Calculated properties

| crystal | symmetry | theory | minimum manganese–bromine bond distance d_min [Å] | minimum lithium–bromine bond distance d_min [Å] | minimum rubidium–bromine bond distance d_min [Å] |
|---|---|---|---|---|---|
| rubidium lithium manganese bromide (Rb3LiMn2Br8) | P-3m1, No. 164 | r2SCAN+U+rVV10 | 2.44 | 2.70 | 3.25 |